r2SCAN+D3(BJ) gives Cl substituting for S in LuSBr (Pmmn) (1 in 8) a lattice constant a of 3.909 Å, a lattice constant b of 5.289 Å, a lattice constant c of 7.919 Å, a mean distance from the doped site to its 4 nearest neighbours of 2.789 Å and a change in volume per atom of -1.418 %.
DFT-r2SCAN gives monoclinic Mo3ZrC2N2 (C2/m) a lattice constant a of 12.48 Å, a lattice constant b of 2.987 Å, a lattice constant c of 5.123 Å, a density of 8.222 g/cm³, a mean distance to the nearest neighbour of 2.190 Å and a β of the conventional cell of 114.2 °.
DFT-r2SCAN predicts that Hf2Ni2AlSb (Fdd2) has a lattice constant a of 8.459 Å, a lattice constant b of 8.469 Å and a lattice constant c of 11.96 Å.
DFT-r2SCAN predicts that iridium-site cobalt in orthorhombic PdIr2Y3 (Cmmm) (25% Co) has a lattice constant a of 4.879 Å, a lattice constant b of 14.60 Å, a lattice constant c of 3.436 Å, a mean distance from the doped site to its 8 nearest neighbours of 2.976 Å and a change in volume per atom of 0.144 %.
DFT-r2SCAN gives Ag substituting for Zn (site 1 of 2) in Sr2Zn2As3 (C2/m) (1 in 12) a lattice constant a of 16.35 Å, a lattice constant b of 4.262 Å, a lattice constant c of 12.04 Å, a mean distance from the doped site to its 4 nearest neighbours of 2.700 Å and a change in volume per atom of 0.544 %.
DFT-r2SCAN predicts that silicon-site gallium (site 2 of 2) in monoclinic Pt4ThLaSi4 (C2/m) (1 in 12) has a lattice constant a of 5.961 Å, a lattice constant b of 9.875 Å, a lattice constant c of 6.234 Å, a mean distance from the doped site to its 5 nearest neighbours of 2.649 Å and a change in volume per atom of 1.175 %.
DFT-PBEsol gives arsenic-site germanium in orthorhombic NiPt5As (Pmmm) (1 in 4) a lattice constant a of 3.858 Å, a lattice constant b of 3.852 Å, a lattice constant c of 7.143 Å, a mean distance from the doped site to its 8 nearest neighbours of 2.524 Å and a change in volume per atom of -0.130 %.
DFT-HSE06 gives aluminum-site iron (6-fold site) in sillimanite (Al2SiO5) (1 in 8) a lattice constant a of 7.752 Å, a lattice constant b of 5.800 Å, a lattice constant c of 7.543 Å, a mean distance from the doped site to its 6 nearest neighbours of 2.003 Å and a change in volume per atom of 2.038 %.